DFT results

compound & space group & system & functional & remark & result \\
\hline
breaking of the Si-N bond in a cluster model of SiCN, SiF$_3$-NHSi(CH$_3$)$_3$, on reaction with HF in the aqueous phase & - & associative pathway, 3 additional explicit waters, etchant concentration 1 mol/L & LC-ωPBE-D3(BJ)/SMD//B3LYP-D4 & this method missed its lab check; ωB97M-V's Si-N barriers are far below those from measured etch rates & Gibbs energy barrier at 25 °C (largest rise from the reactants or any minimum reached first) 70.0 kJ/mol; log10 of the Eyring rate per bond in s⁻¹ (25 °C, 1 mol/L of etchant) 0.5 \\
4H-SiC & P63mc & C on Si's site next to O on C's site, 4H polytype, charge +1, spin 1/2, on the hexagonal site of C and the quasi-cubic site of Si, about Cs symmetry, nucleus: C with 3 C at 1.56 to 1.57 Å, part of the defect and with the most spin & PBEsol on HSE06 geometries & - & isotropic ¹³C hyperfine coupling a 63.0 MHz; axial ¹³C hyperfine coupling b (A∥ = a + 2b) 49.2 MHz; net spin on the atom (in its Voronoi cell) 0.464 electrons \\
the aqueous cleavage of the Si-N bond of SiF3-NHSi(NH2)3 (a cluster model of silicon nitride) by H3PO4 & - & 3 further explicit waters, etchant at 1 mol/L, associative path & ωB97M-V/C-PCM//B3LYP-D4 & this method missed its lab check & Gibbs energy of the product complex relative to the separated reactants (25 °C) -47.7 kJ/mol \\
(101)-oriented alpha-cristobalite SiO$_2$ with 4.9 Q3 Si-OH surface sites per nm² & - & loss peak (mostly the antisymmetric N-C stretch of CH3 bonded to N) in the infrared difference spectrum (after less before, reacting groups only, field normal to the surface, 20 cm-1 line width) of the step O-Mo(NMe2)3* → O-MoH(NMe2)2* + MeN=CH2 (earlier: Mo(NMe2)4 binds at O-H and loses NMe2 as HNMe2), A$_{cell}$ = 1.6 nm² & r²SCAN+rVV10 & not checked against measurements; the product may have lower forms & infrared intensity lost (per cell, as that of one line of the same height) 9.4 km/mol \\
Si2N2O & Cmc21 & C on N's site next to N on O's site, charge -1, spin 1/2, about C1 symmetry, nucleus: Si with 1 O at 1.63 Å, 2 N at 1.72 to 1.74 Å and 1 C at 1.79 Å, 1.79 Å from the atom with the most spin & DD-PBE0 on HSE06 geometries & the isotropic part lacks core polarization & isotropic ²⁹Si hyperfine coupling a 39.4 MHz; axial ²⁹Si hyperfine coupling b (A∥ = a + 2b) -1.68 MHz \\
wurtzite AlN with Li on 12.5% of the cation sites and Si on 25% of the cation sites & - & stress-free, one quasi-random Al30Si12Li6N48 cell, lowest unconstrained path found for polarization reversal in 48 formula units & r2SCAN & not checked against measurements & switching barrier 83.9 meV per formula unit \\
InP & F-43m & Cd on In's site at the In core of the 90° Shockley partial, Burgers vector 1/6⟨112⟩, line along ⟨110⟩, glide plane (111), core structure: glide set, with the double-period reconstruction, one defect per 16.7 Å of line & HSE06 on r²SCAN geometries & not checked against measurements & most stable charge state (at the core, Fermi level 64% of the way up the gap) 1 e; most stable charge state (in the bulk, Fermi level 64% of the way up the gap) -1 e \\
clean GaAs(001)-(2×4)β2 & - & reaction PH2C(CH3)3(g) → PHC(CH3)3* + H* (dissociative adsorption) at the two atoms of one dimer (bare As and bare As), dimer in the top layer, surface cell of 2.55 nm² & RPBE//r²SCAN+rVV10 & r2SCAN+rVV10 missed its lab check on barriers; the adsorbed state is at another site & activation barrier (from the adsorbed state) 1.50 eV \\
clean ZrN(100) surface with an adsorbed Bi_4 cluster & - & most favorable adsorption geometry found, cluster unreacted with the surface & r²SCAN+rVV10 & this method missed its lab check; the program warned about an electronic state & energy to detach one atom as an isolated adatom 0.21 eV \\
adsorbate-free Re(0001) surface & - & ordered monolayer of the carboxylic acid C11H5F17O2 (R-COOH → RCOO* + ½ H2, R = 1H,1H,2H,2H-perfluorodecyl), grafting density 3.81 molecules/nm², 1 per simulation cell & optB88-vdW on rev-vdW-DF2 geometries & not checked against measurements; noisy by about 0.05 eV & work function of the uncoated surface 5.26 eV \\
NiAl & Pm-3m & Ir on Ni's site & r2SCAN & not checked against measurements & solution energy (against bulk Ir and bulk Ni) -0.52 eV \\
w-AlN & - & aluminum-site zirconium paired with an interstitial hydrogen atom, charge +1, spin 1/2, about Cs symmetry, nucleus: Al with 4 N at 1.88 to 1.90 Å, 3.92 Å from the atom with the most spin, mean of 2 alike & HSE06 & this charge is never the stable one & net spin on the atom (in its Voronoi cell) 0.013 electrons; net s spin on the atom (in its PAW sphere) 0.003 electrons; net p spin on the atom (in its PAW sphere) 0.007 electrons; net d spin on the atom (in its PAW sphere) 0.002 electrons \\
amorphous In-Ga-Zn oxide (In:Ga:Zn = 2:1:3) & - & Zn atom (bonded to 5 O at 1.95 to 2.18 Å), defect-free, quenched sample 5 & HSE06 on r²SCAN geometries & such values missed their lab check; a learned potential made the glass & quadrupole coupling C_Q of ⁶⁷Zn -27.5 MHz \\
O vacancy near the amorphous Hf$_{0.5}$Zr$_{0.5}$O$_2$/amorphous SiO$_2$ interface & - & d$_{int}$ = 0.3 Å (in a-Hf$_{0.5}$Zr$_{0.5}$O$_2$, from interface #1) & TASK & one site in one model; shallow levels aren't counted; a lower structure may be missing & stable charge with the Fermi level at the VBM of amorphous Hf0.5Zr0.5O2 2 e; stable charge with the Fermi level at the CBM of amorphous Hf0.5Zr0.5O2 0.00 e \\
adsorbate-free Ir(111) surface & - & ordered monolayer of the carboxylic acid C8H8O2 (R-COOH → RCOO* + ½ H2, R = benzyl), grafting density 5.24 molecules/nm², 2 per simulation cell & rev-vdW-DF2 & this kind of calculation missed its lab check; such changes were mostly too negative & change in work function on coating -2.11 eV \\
amorphous In-Ga-Zn oxide (In:Ga:Zn = 1:4:1) & - & O atom (neighbours Ga at 1.77 Å (which has 4 O), Zn at 1.89 Å (3 O), Zn at 1.97 Å (4 O); 2.94 Å from the defect) at an O vacancy (charge +2; the missing O was bonded to 3 Ga; nearest metals Ga at 2.3 Å, Ga at 2.3 Å, Ga at 2.9 Å, Zn at 3.0 Å and Ga at 3.0 Å) & HSE06 ΔSCF on r²SCAN geometries & not checked against measurements; a learned potential made the glass; includes a lasting rearrangement of the glass; without the cell's charged background, about 0.2 eV higher per unit of positive charge & core-level O 1s binding-energy shift (relative to its element's mean in the defect-free film) 0.23 eV \\
*RuH$_2$(PF$_3$)$_2$ → *RuH(PF$_3$)$_2$ + *H on the Al/Ru-terminated RuAl(110) facet & - & - & rev-vdW-DF2 & this method missed its lab check; a bond is so stretched that an adsorbate may be little more than its pieces; a ligand is bound by another atom than usual & activation barrier from the adsorbed reactant 0.30 eV \\
reaction MoCp2Cl2* → MoCp2Cl* + Cl* on Mo(110) precovered with 5.7 CH3 per nm² & - & lateral cell area: 1.75 nm² & harmonic transition-state theory on optB88-vdW//rev-vdW-DF2 & the same calculation in rev-vdW-DF2 missed its lab check on clean surfaces' barriers; any barrier to entering the layer is left out; may be too fast, as any rise to the separated fragments isn't counted & log10 of the reaction probability per collision from the gas (300 °C, if the layer doesn't block it) 0.0 \\
0.25 ML O(hcp)/Ru(0001)-(2×2) & - & surface Ru atom (bonded to 9 Ru, and to Cl of the adsorbate; 1.2 Å below the adsorbate-free surface's top heavy atom; one of 4 alike) beside reacted WCl6 (split into Cl4W (on O and Ru) and 2 × Cl (on Ru)), at a coverage of 0.99/nm² & r²SCAN+rVV10 & other products may be lower & shortest bond length Ru-Ru 2.55 Å; longest bond length Ru-Ru 2.76 Å; bond length Ru-Cl (to the adsorbate) 2.62 Å \\
MgO & Fm$\bar{3}$m & magnesium-site cadmium, charge +1, spin 1/2, about D2h symmetry, nucleus: Cd with 6 O at 2.14 to 2.22 Å, part of the defect, 2.14 Å from the atom with the most spin & HSE06 & the isotropic part lacks core polarization & principal ¹¹¹Cd hyperfine value (smallest in size) 421 MHz; principal ¹¹¹Cd hyperfine value (middle in size) 489 MHz; principal ¹¹¹Cd hyperfine value (largest in size) 638 MHz \\
SrO termination of the clean tetragonal SrTiO$_3$(001) surface & - & etch step PF3(g) → F (on 3 Sr and 1 Ti) + PF2 (on 1 O and 2 Sr), with the surface's Ti-O, Sr-O and Sr-O parted (PF3 breaking its P-F bond), A = 1.21 nm² per surface cell & r²SCAN+rVV10 & not checked against measurements; the path starts from an adduct; the saddle covers only a later part of the step; the saddle may be that of another motion & activation barrier (from the start of the path) 0.10 eV; transition-state energy (relative to the separated reactants) -2.77 eV; overall barrier (largest rise from any state to a later one) 0.10 eV \\
α-BeO & - & beryllium-site nickel paired with a beryllium monovacancy, in the lowest-energy configuration along its migration path & r2SCAN & a rival form or path lies close; not checked against measurements & relaxation volume (charge -2, Fermi level at the valence band top) 11.7 Å³; relaxation volume (charge -2, Fermi level at the conduction band bottom) -4.1 Å³ \\
amorphous indium zinc oxide with an atomic In:Zn ratio of 5:1 & - & O atom (neighbours In at 2.08 Å (which has 5 O), In at 2.09 Å (5 O), Zn at 2.18 Å (5 O), In at 2.38 Å (5 O); 1.88 Å from the defect) at an O vacancy (charge +2; the missing O was bonded to 2 In and 1 Zn; nearest metals Zn at 2.3 Å, In at 2.3 Å, In at 2.5 Å, Zn at 3.0 Å and Zn at 3.1 Å) & r²SCAN with a full core hole & such values missed their lab check; a learned potential made the glass & shift of the onset of the O K-edge absorption (relative to the same atom without the defect) 0.45 eV; shift of the centroid of the O K-edge absorption (relative to the same atom without the defect) -0.16 eV \\
amorphous HfO2 with 6.7 F per nm² & - & Cl atom (bonded to Si, and to Hf of the surface) of intact adsorbed SiMe3Cl, coverage 0.84 per nm² & HSE06 ΔSCF on r²SCAN+rVV10 geometries & not checked against measurements; one small patch, and a learned potential made the glass; the surface is metastable, as it has a lower form & core-level Cl 2p3/2 binding-energy shift (relative to Cl bonded to Si in gaseous SiMe3Cl) 0.48 eV \\
Fe transport along the coincidence interface of Cu(111) with β-Si$_3$N$_4$(0001) & - & lattices matched 9:1 by surface cells, in-plane rotation 0°, Si$_3$N$_4$ lattice strained to fit by -0.3% and -0.3% & r2SCAN & this method missed its lab check; an idealized interface & activation energy including any defect formation (along [-101]) 2.00 eV; activation energy including any defect formation (along [1-21]) 2.00 eV \\
AlAs & F$\bar{4}$3m & pure shear stress on the (110) plane in the [1$\bar{1}$0] direction & r2SCAN & - & shear modulus (at small strain) 31 GPa \\
HfAl$_3$ & I4/mmm & unsupported (112) film with a thickness of 2.35 nm, made, D0₂₂ structure, 10 atomic layers, 300 K, current along [1$\bar{1}$0] & RPBE on rescaled r²SCAN geometries & not checked against measurements & ballistic conductance per width (Fermi level shifted by -0.2 eV) 9.01 G₀/nm; ballistic conductance per width (Fermi level shifted by -0.1 eV) 8.83 G₀/nm; ballistic conductance per width (Fermi level shifted by +0.1 eV) 7.50 G₀/nm; ballistic conductance per width (Fermi level shifted by +0.2 eV) 7.85 G₀/nm \\
bulk LiF & Fm-3m & etch reaction LiF(s) + 2 CH3CN(g) → LiF(CH3CN)2(g) & r²SCAN+rVV10 & - & overall reaction energy per atom removed 1.50 eV \\
a-In–Ga–Zn–O with cation ratio In:Ga:Zn = 2:3:1 & - & O atom (of a hydroxyl; neighbours Ga at 1.89 Å (which has 4 O), Ga at 2.11 Å (5 O); H at 0.971 Å; 0.97 Å from the defect) at interstitial H (charge +1; as a hydroxyl; nearest metals Ga at 2.4 Å, Ga at 2.5 Å, Ga at 3.2 Å, Ga at 3.2 Å and In at 3.5 Å) & r2SCAN & such values missed their lab check; a learned potential made the glass; includes a lasting rearrangement of the glass & quadrupole coupling C_Q of ¹⁷O -5.89 MHz; field-gradient asymmetry η 0.63 \\
the gas-phase dissociative ionization e⁻ + Co(acac)(C4H6) → Co(acac) + 1,3-C4H6⁺ + 2 e⁻ & - & acac: acetylacetonato, ligand: butadiene & PBE0-D3(BJ)//ωB97X-D3(BJ) & not checked against measurements & thermochemical threshold energy at 0 K 10.77 eV \\
GaF3(01-12) at its fivefold site & - & ligand transfer F* + BCl3 → Cl* + BFCl2, which hands Cl to a top Ga atom (originally bonded to 5 F; already with 2 Cl in place of as many F), 2.01 nm² cell & r²SCAN+rVV10 & not checked against measurements; other bonds change too & reaction energy (from the separated reactants to the separated products) -0.14 eV; reaction energy (from the separated reactants to the adsorbed products, before desorption) -1.00 eV; desorption energy of the gaseous product 0.86 eV \\
bare monoclinic ZrO2(-111) & - & F atom (bonded to B) of intact adsorbed BF3, coverage 0.75 per nm² & r²SCAN+rVV10 & - & bond length F-B 1.34 Å; height above the adsorbate-free surface's top heavy atom 2.3 Å \\